Simulation summary

Crystal, Symmetry, Case, Theory, Remark, Result
CsICl6, No. 148, "under biaxial strain of -4.5% in the (0001) plane, other dimensions fixed", DFT-HSE06, -, calculated band gap Eg 3.30 eV
ScHf3C2Te2, P-3m1, P-3m1 order with 0% unlike pairs, rMS-RPBEl, doubtful: it includes the strain energy of another functional's geometry, ΔE vs. P3m1 order 3.588 meV/atom
ZnAs2Te, No. 160, -0.5% equibiaxial strain in (0001), r2SCAN+D4, -, volume 24.8 Å³/atom
AgCr4MnSe8, No. 216, -, PBEsol+DMFT, -, max. long-lived d moment (PM state) 4.240 Bohr magnetons; largest instantaneous d-shell magnetic moment 4.316 Bohr magnetons
Pb5SSe2Te2, No. 160, -, DFT-r2SCAN, doubtful, conduction-band effective mass 0.20 m_0
HfMoSi, P-62m, -, DFT-r2SCAN, -, E_f -0.66 eV/atom
Sc3As2Se, No. 194, lattice fixed to that of Sc3As2Te, SCAN+rVV10, -, D(E) averaged from about 0.4 eV below to about 0.4 eV above EF 0.344 states/eV per atom
Ta2NbW5, No. 65, -, DFT-HSE06, -, volume 16.5 Å³/atom
Nb2VPt, No. 131, antiferromagnetic order between adjacent (100) planes, DFT-HSE06, doubtful, volume 16.2 Å³/atom
InGa3Al4N2As6, No. 8, -, DFT-HSE06, -, calculated minimum direct band gap 0.853 eV
Cd3SbI3, No. 221, -, WC, -, D(E) averaged from about 0.2 eV below to about 0.2 eV above EF 0.325 states/eV per atom
CoNiCu6, No. 65, -, DFT (LDA), -, D(E) averaged from about 0.2 eV below to about 0.2 eV above EF 0.627 states/eV per atom; near-EF spin polarization -31.29 %; maximum spin magnetic moment on a single atom 1.456 Bohr magnetons
nickel orthosilicate, No. 227, -, PBEsol+U, -, net spin moment 0.57 μB/atom
TiPt6Sn, No. 123, -, DFT-r2SCAN, -, a-axis length 3.967 Å; c 7.982 Å; mass density 17.68 g/cm3; average nearest-neighbor distance 2.760 Å
double perovskite LiLa2TaO6, -, pressurized to 3 GPa, DFT-PBEsol, -, volume 12.4 Å³/atom
MgHf2Pt4Zn, R-3m, -, r2SCAN+SOC, -, E_f -0.96 eV/atom